* Ga3Cu2La (space group No. 191): HSE06 hybrid DFT density of states within about 0.4 eV of the Fermi level 0.264 states/eV per atom
* Ir13Fe3 (space group No. 38), V(Ir)⁰ center (site 2 of 7), 32-atom cell: DFT (PBEsol) density of states within about 0.4 eV of the Fermi level 1.072 states/eV per atom, spin polarisation near the Fermi level 0.77 %, largest spin moment on one atom 2.260 μB
* Pd4Cu3InSn (space group Cm): r2SCAN meta-GGA density of states within about 0.4 eV of the Fermi level 0.321 states/eV per atom, energy of mixing from Pd4Cu3Sn2 and Pd4Cu3In2 in the C2/m structure -1.750 meV/atom
* manganese mononitride (space group No. 139): optB88-vdW density of states within about 0.4 eV of the Fermi level 0.624 states/eV per atom, largest spin moment on one atom 2.862 μB; vs experiment: MnN (θ, tetragonally distorted rocksalt, I4/mmm): ordered moment 3.3 μB (for Mn, 298 K, neutron powder diffraction)
* Pd2LaSrAs2 (space group No. 164): TM (remark: doubtful) density of states within about 0.4 eV of the Fermi level 0.327 states/eV per atom
* MnTa3 (space group No. 223), V(Mn)⁰ center, 32-atom cell: HSE12s density of states within about 0.4 eV of the Fermi level 0.689 states/eV per atom
* Ge7C (space group No. 6), Ga(Ge) center (site 3 of 7), 1 in 28: HSE12s density of states within about 0.4 eV of the Fermi level 0.092 states/eV per atom
* SnNiCoZr (space group No. 216), Ir(Co) center, 1 in 8: r²SCAN+rVV10 (remark: doubtful: a missing or small moment may come from starting with too little spin, or none) density of states within about 0.4 eV of the Fermi level 0.866 states/eV per atom
* Rh5FeMg4 (space group No. 123), Pt(Rh) center (site 2 of 3), 20% Pt: DFT (PBEsol) density of states within about 0.4 eV of the Fermi level 0.692 states/eV per atom, spin polarisation near the Fermi level -18.67 %, net spin moment of the cell 4.151 μB, largest spin moment on one atom 3.246 μB
* CoScP (space group No. 157), V(P)⁰ center (next to 6 Co and 3 Sc), 27-atom cell: DFT (PBEsol) density of states within about 0.4 eV of the Fermi level 0.646 states/eV per atom, spin polarisation near the Fermi level 1.49 %, net spin moment of the cell 1.242 μB, largest spin moment on one atom 0.385 μB
* Y4AsSe3 (space group No. 221), La(Y) center (next to 2 As and 4 Se), 1 in 16: DFT (PBEsol) density of states within about 0.4 eV of the Fermi level 0.444 states/eV per atom
* Sn2Mo (space group No. 140), Cd(Sn) center, 1 in 16: HSE06 hybrid DFT density of states within about 0.4 eV of the Fermi level 0.316 states/eV per atom
* GaY5Ge3 (space group No. 8): DFT (PBEsol) density of states within about 0.4 eV of the Fermi level 0.685 states/eV per atom, energy of mixing from Y5Ga4 and Y5Ge4 in the C2/m structure -18.77 meV/atom
* GaIn6Mg5 (space group No. 71), Cd(Mg) center (site 3 of 3), 20% Cd: TM density of states within about 0.4 eV of the Fermi level 0.398 states/eV per atom
* Ga9Pt2Ca3 (space group No. 12), Mg(Ca) center (16-fold site), 1 in 6: N12 density of states within about 0.4 eV of the Fermi level 0.322 states/eV per atom
* CuPdPtFe (space group No. 119), Pd(Pt)⁰ center, 32-atom cell: r²SCAN+rVV10 density of states within about 0.4 eV of the Fermi level 0.400 states/eV per atom, spin polarisation near the Fermi level -40.15 %, net spin moment of the cell 32.01 μB, largest spin moment on one atom 3.465 μB